NiAl(110) (clean surface), Cl atom (bonded to Al and 2 Ni of the surface) of reacted MoOCl4 (split into Cl3MoO (on Al and Ni) and Cl (on Al and Ni)), coverage 1.08 per nm²; RPBE ΔSCF on r2SCAN+rVV10 geometries (remark: its lab check passed, but had no case like this; other products may be lower); Cl 2p3/2 core-electron binding energy (CEBE) from EF on a scale anchored to one measured line 198.95 eV
amorphous SiO2 surface at a coverage of 4.1 Si-CH3 groups per nm², Cl atom (in BCl2; bonded to B; one of 2 alike) of reacted BCl3 (split into CH3BCl2 (with CH3 from the slab, with no bond to the surface) and Cl (on Si)), coverage 0.69 per nm²; r2SCAN ΔSCF on r2SCAN+rVV10 geometries (remark: its lab check passed, but had no case like this; one small patch, and a learned potential made the glass; other products may be lower); Cl 2p3/2 binding energy (referenced to the vacuum level of the adsorbate-free surface, calibrated to one measured line) 205.38 eV
Ru(0001)-p(2×2)-O (θ = 1/4, hcp sites), Cl atom (bonded to Si, and to Ru of the surface) of intact adsorbed SiCl2, coverage 0.99 per nm²; RPBE ΔSCF on r2SCAN+rVV10 geometries (remark: its lab check passed, but had no case like this; a bond of the surface opens); Cl 2p3/2 core-electron binding energy (CEBE) from EF on a scale anchored to one measured line 198.80 eV
β-Si3N4(0001) with 6.0 NH2 and 6.0 NH per nm², Cl atom (bonded to B; accepting an H bond from N; one of 3 alike) of intact adsorbed BCl3, coverage 0.67 per nm²; PBEsol ΔSCF on r2SCAN+rVV10 geometries (remark: its lab check passed, but had no case like this); Cl 2p3/2 binding energy (referenced to the vacuum level of the adsorbate-free surface, calibrated to one measured line) 203.14 eV
Ir(111), with a quarter layer of O in fcc hollows (2×2), Cl atom (in a molecule with no bond to the surface; bonded to 2 F) of intact adsorbed ClF3, coverage 0.98 per nm²; PBEsol ΔSCF on r2SCAN+rVV10 geometries (remark: its lab check passed, but had no case like this; partly dissociated, with a bond stretched by over 18%; at best metastable, as a reacted form is lower; a charge-transfer final state, so the main line may lie higher); Cl 2p3/2 core-electron binding energy (CEBE) from EF on a scale anchored to one measured line 201.06 eV
bare Rh(111) slab, Cl atom (in Cl5W; bonded to W, and to 2 Rh of the surface) of reacted WCl6 (split into Cl5W (on Rh) and Cl (on Rh)), coverage 1.01 per nm²; r2SCAN ΔSCF on r2SCAN+rVV10 geometries (remark: its lab check passed, but had no case like this; other products may be lower); Cl 2p3/2 core-electron binding energy (CEBE) from EF on a scale anchored to one measured line 198.55 eV
bare Mo(110) slab, Cl atom (in BCl; bonded to B) of reacted BCl3 (split into BCl (on Mo) and 2 × Cl (on Mo)), coverage 0.89 per nm²; RPBE ΔSCF on r2SCAN+rVV10 geometries (remark: its lab check passed, but had no case like this; other products may be lower); Cl 2p3/2 core-electron binding energy (CEBE) from EF on a scale anchored to one measured line 198.69 eV
Cl/Si0.5Ge0.5(100)-(2×1) with two Cl per dimer, one on each atom, surface Cl atom (bonded to Ge; 0.1 Å below the surface's top heavy atom; one of 4 alike); PBEsol ΔSCF on r2SCAN+rVV10 geometries (remark: one random arrangement of the alloy); Cl 2p3/2 core ionization energy (vacuum-level reference, calibrated using one measured peak) 204.11 eV
bare W(110) slab, Cl atom (bonded to Mo, and to W of the surface; one of 2 alike) of intact adsorbed MoCl5, coverage 0.88 per nm²; r2SCAN ΔSCF on r2SCAN+rVV10 geometries (remark: its lab check passed, but had no case like this; may be in another magnetic state; at best metastable, as a reacted form is lower); Cl 2p3/2 core-electron binding energy (CEBE) from EF on a scale anchored to one measured line 198.60 eV
amorphous Al2O3 with 7.2 OH per nm², Cl atom (no bond to the surface; accepting 3 H bonds from O) of reacted SiMeCl3 (split into CH3Cl2Si (on O) and Cl (with no bond to the surface)), coverage 0.90 per nm²; HSE06 ΔSCF on r2SCAN+rVV10 geometries (remark: its lab check passed, but had no case like this; one small patch, and a learned potential made the glass; the surface is metastable, as it has a lower form; other products may be lower); Cl 2p3/2 binding energy (referenced to the vacuum level of the adsorbate-free surface, calibrated to one measured line) 203.05 eV
bare, unpassivated (-111) surface of the monoclinic polymorph of HfO2, Cl atom (bonded to Si; Cl-Si 2.12 Å) of intact adsorbed SiCl4, coverage 0.76 per nm²; PBEsol ΔSCF on r2SCAN+rVV10 geometries (remark: its lab check passed, but had no case like this; at best metastable, as a reacted form is lower); Cl 2p3/2 binding energy (referenced to the vacuum level of the adsorbate-free surface, calibrated to one measured line) 203.81 eV
bare Co(0001), Cl atom (in Cl3Mo; bonded to Mo, and to Co of the surface; one of 2 alike) of the adsorbed product of the step MoCl4* → MoCl3* + Cl* (earlier: MoCl5 dissociates at its bond to Cl), coverage 1.19 per nm²; r2SCAN ΔSCF on r2SCAN+rVV10 geometries (remark: its lab check passed, but had no case like this; the product may have lower forms); Cl 2p3/2 core-electron binding energy (CEBE) from EF on a scale anchored to one measured line 198.44 eV
clean (010)-oriented NiSi surface (Pnma convention, b shorter than a and c), Cl atom (in Cl4Mo; bonded to Mo, and to Ni of the surface) of reacted MoCl5 (split into Cl4Mo (on Ni and Si) and Cl (on Si)), coverage 0.89 per nm²; r2SCAN ΔSCF on r2SCAN+rVV10 geometries (remark: its lab check passed, but had no case like this; the thin slab distorts; the surface is metastable, as it has a lower form; other products may be lower); Cl 2p3/2 core-electron binding energy (CEBE) from EF on a scale anchored to one measured line 198.36 eV
clean Si(100)-p(2×2) surface with asymmetric dimers, Cl atom (bonded to In) of intact adsorbed InCl3, coverage 0.85 per nm²; HSE06 ΔSCF on r2SCAN+rVV10 geometries (remark: its lab check passed, but had no case like this; partly dissociated, with a bond stretched by over 18%; at best metastable, as a reacted form is lower; a charge-transfer final state, so the main line may lie higher); Cl 2p3/2 binding energy (referenced to the vacuum level of the adsorbate-free surface, calibrated to one measured line) 202.88 eV
bare Cu(111) slab, Cl atom (in ClH2Si; bonded to Si) of the adsorbed product of the step SiH2Cl2 → SiH2Cl* + Cl*, coverage 1.14 per nm²; RPBE ΔSCF on r2SCAN+rVV10 geometries (remark: its lab check passed, but had no case like this; the product may have lower forms); Cl 2p3/2 core-electron binding energy (CEBE) from EF on a scale anchored to one measured line 198.89 eV
RuAl(110) (clean surface), Cl atom (bonded to W, and to Ru of the surface; Cl-W 2.32 Å, Cl-surface Ru 2.41 Å) of intact adsorbed WOCl4, coverage 1.00 per nm²; PBEsol ΔSCF on r2SCAN+rVV10 geometries (remark: its lab check passed, but had no case like this; at best metastable, as a reacted form is lower); Cl 2p3/2 core-electron binding energy (CEBE) from EF on a scale anchored to one measured line 199.29 eV